Task: estimate the harmonic transition-state theory on RPBE//rev-vdW-DF2 result for the reaction RuCp2* → Ru(Cp)* + (Cp)* on Ru(10-15) precovered with 1.8 (Cp) per nm² (1.69 nm² surface supercell) (remark: an adsorbate's ring lies on the surface, and has nearly left its metal; may be too fast, as any rise to the separated fragments isn't counted; the reactant is unbound in this method, so this means little).
Answer: log10(kf/s⁻¹) at 200 °C 11.9, log10(kf/s⁻¹) at 300 °C 12.2 and log10(kf/s⁻¹) at 400 °C 12.4

Q: What does harmonic transition-state theory on rev-vdW-DF2 give for the CHCCHCO* fragmentation step giving CHCCH* + CO* on a RuAl(110) slab with an Al/Ru mixed termination (remark: this method missed its lab check on barriers)?
A: The log10(kf/s⁻¹) at 200 °C is 6.3, the log10(kf/s⁻¹) at 300 °C is 7.6, the log10(kf/s⁻¹) at 400 °C is 8.5, the log10 of the reverse rate constant in s⁻¹ at 300 °C, per site at unit coverages is 3.9 and the log10 of the reactive sticking coefficient at 300 °C is 0.0.

Q: What does harmonic transition-state theory on r²SCAN+rVV10//rev-vdW-DF2 give for the dissociation of adsorbed RhCl(CO)2 into adsorbed Rh(CO)2 and Cl on C2H5-precovered Rh(111) (5.0 C2H5 per nm²) (1.01 nm² surface supercell) (remark: the same calculation in rev-vdW-DF2 missed its lab check on clean surfaces' barriers; the layer rearranges into a higher form than its reference, and a lower one may exist; the slab's lower magnetic state isn't used; may be too fast, as any rise to the separated fragments isn't counted)?
A: The log10(kf/s⁻¹) at 200 °C is 11.5, the log10(kf/s⁻¹) at 300 °C is 11.8 and the log10(kf/s⁻¹) at 400 °C is 12.0.

Task: estimate the harmonic transition-state theory on rev-vdW-DF2 result for H abstraction from BH3* forming BH2* and H* on Ir(111) functionalized with 1.9 acac per nm² (1.61 nm² cell, acac: acetylacetonate) (remark: this method missed its lab check on clean surfaces' barriers; the saddle is mainly another motion than the bond's breaking; further bonds break past the saddle).
Answer: log10(kf/s⁻¹) at 200 °C 12.7, log10(kf/s⁻¹) at 300 °C 12.7, log10(kf/s⁻¹) at 400 °C 12.8 and log10 of the reverse rate constant in s⁻¹ at 300 °C, per site at unit coverages 12.3